DFT results

- La2TaNbO8 (P2): TPSS (remark: doubtful: it includes the strain energy of another functional's geometry) ΔHf -3.16 eV atom⁻¹
- SnMgTiTe4, neutral Ti vacancy in a sheet, 28-atom cell, from the pure elements: PBE defect formation energy 1.78 eV
- Li2ReCl6 (R-3), sheet, 1 monolayer: LDA total magnetic moment per atom 0.33 μB per atom
- HfTiTe4, sheet: PBE average distance from each atom to its closest neighbor 2.819 Å, thickness excluding van der Waals radii 3.563 Å, a-axis lattice constant 3.856 Å, unit-cell parameter b 6.717 Å, Te–neighbour distance averaged over the 3 closest atoms 2.842 Å
- NiAs-type nickel bismuthide, Sb dopant on a Bi site, with 6.25% antimony: rev-vdW-DF2 DOS near EF (about ±0.4 eV) 0.620 states/eV per atom
- wurtzite InN (P63mc), (10-10) surface, 12.3 Å film: vdW-DF-C09 IP 5.12 eV
- Ga3AlAs4 (P3m1), (11-20) surface, 6.0 Å film: PBEsol electron affinity 4.55 eV
- CaMn2Te3 (P-3m1): PBEsol (remark: not the ground state) DOS near EF (about ±0.4 eV) 0.392 states/eV per atom, spin polarization around the Fermi energy 3.47 %, highest spin moment of any atom 4.272 μ_B